crystal & space group & case & functional & remark & result \\
\hline
Sr2SnSb2 & P4/mbm & (100) slab, 16.4 Å thick & r²SCAN & doubtful & electronic DOS in a window of about ±0.2 eV centered on the Fermi energy 0.262 states/eV per atom \\
Ba3CaAu & Pm-3m & - & GGA-PBEsol & - & electronic DOS in a window of about ±0.4 eV centered on the Fermi energy 1.223 states/eV per atom \\
ScAuSnS2Se & Cmcm & (010) slab, 21.0 Å thick & r²SCAN & - & electron affinity 3.97 eV \\
CuAlSe2 & R3m & (11-20) slab, 7.9 Å thick & HSEsol & doubtful: this k-mesh is coarse for a metal & electron affinity 3.95 eV \\